DFT results

palladium telluride (Pd6Te) (space group R-3m, rhombohedral) was studied in DFT (r2SCAN), where its mass per unit volume equals 11.43 g/cm^3, its E_compound − E_competing phases equals 43 meV atom⁻¹, its cohesive energy of the solid equals 3.97 eV atom⁻¹ and its DOS at the Fermi level equals 0.67 per eV per atom.
Within DFT (r2SCAN), tantalum gold carbide (Ta6Au5C4) (space group P-3m1, trigonal) is found to have a mass per unit volume of 16.12 g/cm^3, an E_compound − E_competing phases of 36 meV atom⁻¹, a cohesive energy of the solid of 6.79 eV atom⁻¹ and a DOS at the Fermi level of 0.35 per eV per atom.
Within DFT (r2SCAN), In8Ge7O24(CO4) (space group Cm, monoclinic) (without spin polarization) is found to have a mass per unit volume of 5.69 g/cm^3 and a cohesive energy of the solid of 4.77 eV atom⁻¹.
Within r2SCAN+rVV10, potassium yttrium bismuth telluride (K2YBiTe4) (space group P2/m, monoclinic) is found to have a mass per unit volume of 5.15 g/cm^3, an E_compound − E_competing phases of 4 meV atom⁻¹ and a cohesive energy of the solid of 3.54 eV atom⁻¹.
Within DFT (r2SCAN), the Ni-Zn-Ga compound Ni2ZnGa (space group Fm-3m, cubic) is found to have a mass per unit volume of 8.93 g/cm^3, an E_compound − E_competing phases of 4 meV atom⁻¹, a cohesive energy of the solid of 3.72 eV atom⁻¹ and a DOS at the Fermi level of 0.51 per eV per atom.
Mg6GeO8 (space group Fm-3m, cubic) was studied in DFT (r2SCAN), where its mass per unit volume equals 3.90 g/cm^3, its E_compound − E_competing phases equals 11 meV atom⁻¹ and its cohesive energy of the solid equals 5.23 eV atom⁻¹.
Li5Mg2Cd2ZnTe5Br5 (space group Pmm2) was studied in DFT (r2SCAN), where its mass per unit volume equals 3.95 g/cm^3, its E_compound − E_competing phases equals 35 meV atom⁻¹ and its cohesive energy of the solid equals 2.86 eV atom⁻¹.
Within DFT (r2SCAN), ScTiN2 (space group I41/amd) is found to have a mass per unit volume of 4.87 g/cm^3, an E_compound − E_competing phases of 26 meV atom⁻¹, a cohesive energy of the solid of 6.61 eV atom⁻¹ and a DOS at the Fermi level of 0.32 per eV per atom.
AgGaSi3H2Br2Cl (space group P-1, triclinic) was studied in DFT (r2SCAN), where its mass per unit volume equals 3.45 g/cm^3, its E_compound − E_competing phases equals 62 meV atom⁻¹ and its cohesive energy of the solid equals 3.21 eV atom⁻¹.
Ba2Sc4Pt3Sb4S2 (space group P-4m2, tetragonal) was studied in DFT (r2SCAN), where its mass per unit volume equals 7.04 g/cm^3, its cohesive energy of the solid equals 5.06 eV atom⁻¹ and its DOS at the Fermi level equals 0.124 per eV per atom.
copper mercury oxide (Cu2HgO4) (space group P-1, triclinic) was studied in DFT (r2SCAN), where its mass per unit volume equals 7.07 g/cm^3, its E_compound − E_competing phases equals 79 meV atom⁻¹ and its cohesive energy of the solid equals 3.29 eV atom⁻¹.
Within r2SCAN+rVV10, Dy3CdO2(BH4)2Br4F (space group P3, trigonal) is found to have a mass per unit volume of 5.44 g/cm^3 and an E_compound − E_competing phases of 68 meV atom⁻¹.
As measured, GaTeCl (phase not stated) has a density of 4.17 g/cm³. Within DFT (r2SCAN), GaTeCl (space group Pnnm) is found to have a mass per unit volume of 4.27 g/cm^3, an E_compound − E_competing phases of -52 meV atom⁻¹ and a cohesive energy of the solid of 3.00 eV atom⁻¹.
lanthanum carbide (LaC9) (space group C2/m, monoclinic) was studied in r2SCAN+rVV10, where its mass per unit volume equals 3.73 g/cm^3, its E_compound − E_competing phases equals 29 meV atom⁻¹, its cohesive energy of the solid equals 7.45 eV atom⁻¹ and its DOS at the Fermi level equals 0.19 per eV per atom.
Within DFT (r2SCAN), nickel zinc antimonide (Ni6Zn5Sb2) (space group R-3m, rhombohedral) is found to have a mass per unit volume of 7.91 g/cm^3, an E_compound − E_competing phases of 43 meV atom⁻¹, a cohesive energy of the solid of 3.31 eV atom⁻¹ and a DOS at the Fermi level of 0.41 per eV per atom.
Experiment gives Mg2SiO4 (Fd-3m) a density of 3.559 g/cm³ (ringwoodite (γ), single crystal). Mg2SiO4 (space group Fd-3m) was studied in DFT (r2SCAN), where its mass per unit volume equals 3.58 g/cm^3, its E_compound − E_competing phases equals 53 meV atom⁻¹ and its cohesive energy of the solid equals 5.80 eV atom⁻¹.
the Zr-Ag-Cd compound ZrAgCd (space group Pnma, orthorhombic) was studied in DFT (r2SCAN), where its mass per unit volume equals 8.58 g/cm^3, its cohesive energy of the solid equals 3.28 eV atom⁻¹ and its DOS at the Fermi level equals 0.527 per eV per atom.
Ba3Si2Se2 (space group P21/m) was studied in DFT (r2SCAN), where its mass per unit volume equals 4.27 g/cm^3, its E_compound − E_competing phases equals 49 meV atom⁻¹ and its cohesive energy of the solid equals 4.44 eV atom⁻¹.
thallium copper oxide (TlCu3O4) (space group P4/mmm, tetragonal) was studied in r2SCAN+U+rVV10, where its mass per unit volume equals 6.56 g/cm^3, its E_compound − E_competing phases equals 165 meV atom⁻¹ and its DOS at the Fermi level equals 0.02 per eV per atom.
Within r2SCAN+rVV10, W3TeS5 (space group Cm, monoclinic) is found to have a mass per unit volume of 7.93 g/cm^3, an E_compound − E_competing phases of 23 meV atom⁻¹ and a cohesive energy of the solid of 5.52 eV atom⁻¹.
Within r2SCAN+rVV10, thallium hafnium selenide (TlHf2Se4) (space group Cmcm, orthorhombic) is found to have a mass per unit volume of 7.28 g/cm^3, an E_compound − E_competing phases of 98 meV atom⁻¹, a cohesive energy of the solid of 5.02 eV atom⁻¹ and a DOS at the Fermi level of 0.40 per eV per atom.
Within DFT (r2SCAN), lithium silver arsenide (Li7Ag2As3) (space group Cc, monoclinic) is found to have a mass per unit volume of 4.50 g/cm^3, an E_compound − E_competing phases of 33 meV atom⁻¹ and a cohesive energy of the solid of 2.73 eV atom⁻¹.
In the lab, V2O5 (Pmmn) shows a density of 3.357 g/cm³. B-V2O5 was studied in r2SCAN+U+rVV10, where its mass per unit volume equals 4.29 g/cm^3 and its E_compound − E_competing phases equals 25 meV atom⁻¹.
Within DFT (r2SCAN), magnesium zinc aluminum oxide (MgZn2Al6O12) (space group P-3m1, trigonal) is found to have a mass per unit volume of 4.27 g/cm^3 and a cohesive energy of the solid of 5.89 eV atom⁻¹.
As measured, LaTe (Fm-3m) has a density of 6.68 g/cm³ (cubic, theoretical density). Within DFT (r2SCAN), B1 LaTe is found to have a mass per unit volume of 6.46 g/cm^3, an E_compound − E_competing phases of -105 meV atom⁻¹, a cohesive energy of the solid of 4.94 eV atom⁻¹ and a DOS at the Fermi level of 0.71 per eV per atom.
lithium tantalum selenide (LiTa2Se4) (space group Pmma, orthorhombic) was studied in DFT (r2SCAN), where its mass per unit volume equals 7.95 g/cm^3, its E_compound − E_competing phases equals -10 meV atom⁻¹, its cohesive energy of the solid equals 5.04 eV atom⁻¹ and its DOS at the Fermi level equals 0.19 per eV per atom.
Within r2SCAN+rVV10, calcium magnesium bismuth telluride (CaMg4Bi2Te2) (space group P-3m1, trigonal) is found to have a mass per unit volume of 4.79 g/cm^3, an E_compound − E_competing phases of 36 meV atom⁻¹ and a cohesive energy of the solid of 2.98 eV atom⁻¹.
Within r2SCAN+rVV10, W3Ge (space group I4/mmm) is found to have a mass per unit volume of 15.81 g/cm^3, an E_compound − E_competing phases of 115 meV atom⁻¹, a cohesive energy of the solid of 7.20 eV atom⁻¹ and a DOS at the Fermi level of 0.28 per eV per atom.
Bi7Ir(PO4)8 (space group P1) was studied in r2SCAN+rVV10, where its mass per unit volume equals 6.91 g/cm^3, its E_compound − E_competing phases equals 44 meV atom⁻¹ and its cohesive energy of the solid equals 5.07 eV atom⁻¹.
Within r2SCAN+rVV10, CsZr12Si12Te7Se5I (space group Amm2, orthorhombic) is found to have a mass per unit volume of 5.83 g/cm^3, an E_compound − E_competing phases of 22 meV atom⁻¹, a cohesive energy of the solid of 5.35 eV atom⁻¹ and a DOS at the Fermi level of 0.16 per eV per atom.
Y6Mg3O2N2Se6F2 (space group P-1, triclinic) was studied in r2SCAN+rVV10, where its mass per unit volume equals 4.99 g/cm^3, its E_compound − E_competing phases equals 98 meV atom⁻¹ and its cohesive energy of the solid equals 5.56 eV atom⁻¹.
the Sc-Nb-Os-Al compound ScNb2Os4Al (space group P4/mmm, tetragonal) was studied in DFT (r2SCAN), where its mass per unit volume equals 13.65 g/cm^3, its E_compound − E_competing phases equals 18 meV atom⁻¹, its cohesive energy of the solid equals 7.14 eV atom⁻¹ and its DOS at the Fermi level equals 0.08 per eV per atom.